Calculated properties

When Ga12CoY4 (No. 229) is calculated with revTPSS, the volume is 17.8 Å³/atom. We ran r2SCAN meta-GGA on ErSmO3 (No. 62) (remark: 4f moments left out) and found that its net magnetic moment is 0.00 μB/atom. When a (10-10)-oriented surface of GaFe3Si2 (No. 191) is calculated with r2SCAN meta-GGA, the adsorption energy of whole H2 in r2SCAN is -0.54 eV. We ran r2SCAN meta-GGA on icosahedral boron arsenide (B6As) and found that its shear modulus is 184 GPa and its Young's modulus is 418 GPa. We ran r2SCAN meta-GGA on Ga5AuCa2 (No. 63) and found that its net magnetic moment is 0.00 μB/atom. We ran r2SCAN meta-GGA on NaCu9Ge4 (I4/mcm) and found that its shear modulus is 46 GPa and its Young's modulus is 122 GPa. When SiC6P2H18Cl4 (No. 14) is calculated with r2SCAN+rVV10, the shear modulus is 6 GPa and the Young's modulus is 16 GPa. We ran r2SCAN meta-GGA on a (100)-oriented surface of Al2CdAu7 (No. 4) and found that its surface energy is 0.84 J/m2. We ran the study of doping limits (r2SCAN, against HSE06's band edges) on Cd4SiSe6 (No. 9) and found that its n-type doping limit below the conduction-band bottom is -0.30 eV. We ran r2SCAN meta-GGA on a (211)-oriented surface of tetragonal dimolybdenum boride (No. 140) and found that its surface energy is 3.08 J/m2. When Hg2Tl7 (P-3m1) is calculated with r2SCAN+rVV10, the elongation of the equilibrium shape is 1, the flatness of the equilibrium shape is 1.04, the share of the equilibrium shape on its main form of face is 21 %, the mean surface energy of the equilibrium shape is 0.496 J/m², the formation energy of a 5 nm particle is 0.104 eV per atom and the sphericity of the equilibrium shape is 0.97. We ran HSE06 hybrid DFT on Ag2CaO4 (No. 88) and found that its calculated least direct gap is 2.60 eV.